Crystal, Space group, Case, Method, Remark, Result, lab value
SnPbS2, Pmmm, "neutral S vacancy (next to 6 Sn), 24-atom cell", r²SCAN, -, average nearest-neighbor outward relaxation at the defect site -0.064 Å; maximum host-atom displacement Δr_max 0.133 Å, -
zinc-blende CdS, F-43m, "Mo substituting for Cd, 1 in 16", HSE06, -, calculated maximum bandgap in the neighbourhood of the Fermi energy 2.059 eV; calculated HOMO-LUMO gap 0.223 eV, "undoped CdS (β, zincblende, F-43m): band gap = 2.5 eV"
Ta2NbSi2, No. 127, -, PBEsol, -, density of states within about 0.2 eV of the Fermi energy 0.611 states/eV per atom; G_Hill 120.8 GPa; Young's modulus (Voigt–Reuss–Hill average) 305.7 GPa; c11 371.2 GPa; c12 143.6 GPa; c13 155.3 GPa, -
VCo6Ge, No. 123, -, r²SCAN, doubtful, density of states within about 0.4 eV of the Fermi energy 0.851 states/eV per atom; spin polarisation in the vicinity of the Fermi level -54.56 %; highest spin magnetic moment among all atomic sites 1.744 μB, -
α-LiBi, -, "(110) slab, 11.8 Å thin film", PET-MAD-S 1.6 (machine-learned potential), -, surface energy γ 0.36 J m⁻², -
BaZn2Si2O7, No. 63, "Sb on the Si site, 1 out of 4", MGGAC, -, calculated maximum bandgap in the neighbourhood of the Fermi energy 1.719 eV; calculated HOMO-LUMO gap 0.868 eV, -
AgSn2Bi, No. 11, "(001) slab, 11.1 Å thin film", PBEsol, -, mean nearest-neighbour (NN) spacing 2.939 Å; film thickness (nucleus to nucleus) 9.161 Å; minimum distance between any two atoms 2.884 Å, -
LaCu2O4, No. 88, -, r²SCAN, -, formation energy per atom -1.89 eV atom⁻¹, -
Cr7Se8, No. 12, -, PBEsol, -, density of states within about 0.4 eV of the Fermi energy 0.609 states/eV per atom; spin polarisation in the vicinity of the Fermi level 7.32 %; highest spin magnetic moment among all atomic sites 3.072 μB, -
CdAl2SnO6, R3, "neutral Al vacancy (site 1 of 2), 40-atom cell, from the pure elements", TPSS, doubtful: it includes the strain energy of another functional's geometry, defect formation energy 11.88 eV, -
TiTaFeCo, F-43m, "(110) surface, 8.4 Å film", LDA, -, density of states within about 0.2 eV of the Fermi energy 1.032 states/eV per atom; highest spin magnetic moment among all atomic sites 0.002 μB, -
ScHfAu4, No. 123, "(110) slab, 9.9 Å thin film", HSE06, "doubtful: the k-mesh, or the interpolation on it, may be too coarse", density of states within about 0.2 eV of the Fermi energy 0.470 states/eV per atom, -